Simulation summary

[DFT-r2SCAN] LaP5 (P2_1/m): shortest P–P bond length = 2.16 Å, La–P nearest-neighbor distance = 3.04 Å
[r²SCAN+rVV10] Hg3CdTe4 (P-43m): Cd–Te nearest-neighbor distance = 2.82 Å, Hg–Te nearest-neighbor distance = 2.83 Å
[DFT-r2SCAN] La3TaO7 (Cmmm): Ta–O nearest-neighbor distance = 1.98 Å, La–O nearest-neighbor distance = 2.34 Å
[r²SCAN+U] K2FeF5 (C2/m): Fe–F nearest-neighbor distance = 1.90 Å, K–F nearest-neighbor distance = 2.62 Å
[DFT-r2SCAN] Sr2ZnWO6 (Fm-3m): W–O nearest-neighbor distance = 1.91 Å, Zn–O nearest-neighbor distance = 2.06 Å, Sr–O nearest-neighbor distance = 2.81 Å
[DFT-r2SCAN] Y4N2S3 (C2/m): Y–N nearest-neighbor distance = 2.14 Å, Y–S nearest-neighbor distance = 2.73 Å
[r²SCAN+U] Y2CoPdO6 (P21/c): Pd–O nearest-neighbor distance = 2.01 Å, Co–O nearest-neighbor distance = 2.03 Å, Y–O nearest-neighbor distance = 2.24 Å
[DFT-r2SCAN] perovskite LiEuH3: Li–H nearest-neighbor distance = 1.86 Å, Eu–H nearest-neighbor distance = 2.63 Å
[r²SCAN+rVV10] beta-TeO2 (Pbca): Te–O nearest-neighbor distance = 1.92 Å
[r²SCAN+U] SrMn3(P2O7)2 (P2_1/c): P–O nearest-neighbor distance = 1.51 Å, Mn–O nearest-neighbor distance = 2.14 Å, Sr–O nearest-neighbor distance = 2.57 Å
[DFT-r2SCAN] Sr6AlRu2O12 (C2/m): Al–O nearest-neighbor distance = 1.91 Å, Ru–O nearest-neighbor distance = 1.94 Å, Sr–O nearest-neighbor distance = 2.47 Å
[DFT-r2SCAN] NaNbS2 (P6_3/mmc): Nb–S nearest-neighbor distance = 2.51 Å, Na–S nearest-neighbor distance = 2.80 Å
[r²SCAN+rVV10] As2Se3 (R-3m): As–Se nearest-neighbor distance = 2.62 Å
[DFT-r2SCAN] Cd2OS (Cmc2_1): Cd–O nearest-neighbor distance = 2.14 Å, Cd–S nearest-neighbor distance = 2.56 Å
[r²SCAN+U] CuMn2F9 (P-3m1): Mn–F nearest-neighbor distance = 1.84 Å, Cu–F nearest-neighbor distance = 1.94 Å
[r²SCAN+U] inverse spinel NiFe2O4 (Imma): Fe–O nearest-neighbor distance = 1.88 Å, Ni–O nearest-neighbor distance = 2.06 Å
[r²SCAN+U] Sr2LaFe3O9 (P-3m1): Fe–O nearest-neighbor distance = 1.90 Å, La–O nearest-neighbor distance = 2.69 Å, Sr–O nearest-neighbor distance = 2.74 Å
[DFT-r2SCAN] CaAgF4 (I4/mcm): Ag–F nearest-neighbor distance = 2.10 Å, Ca–F nearest-neighbor distance = 2.36 Å
[DFT-r2SCAN] BaRu2P2 (I4/mmm): Ru–P nearest-neighbor distance = 2.31 Å, Ba–P nearest-neighbor distance = 3.44 Å
[r²SCAN+U] Tb2Co(SO4)2(TeO3)2 (P-1): S–O nearest-neighbor distance = 1.47 Å, Te–O nearest-neighbor distance = 1.88 Å, Co–O nearest-neighbor distance = 2.06 Å, Tb–O nearest-neighbor distance = 2.27 Å
[DFT-r2SCAN] K5Na(S2O6)2Cl2 (P4/mnc): S–O nearest-neighbor distance = 1.46 Å, Na–O nearest-neighbor distance = 2.33 Å, Na–Cl nearest-neighbor distance = 2.72 Å, K–O nearest-neighbor distance = 2.84 Å, K–Cl nearest-neighbor distance = 3.06 Å
[r²SCAN+rVV10] Ge2S5 (P-1): shortest S–S bond length = 2.05 Å, Ge–S nearest-neighbor distance = 2.21 Å
[DFT-r2SCAN] KCu(CO3)F (Pmc2_1): C–O nearest-neighbor distance = 1.26 Å, Cu–O nearest-neighbor distance = 1.91 Å, Cu–F nearest-neighbor distance = 1.99 Å, K–O nearest-neighbor distance = 2.70 Å
[DFT-r2SCAN] Mg2ZnP2 (P3m1): Zn–P nearest-neighbor distance = 2.44 Å, Mg–P nearest-neighbor distance = 2.48 Å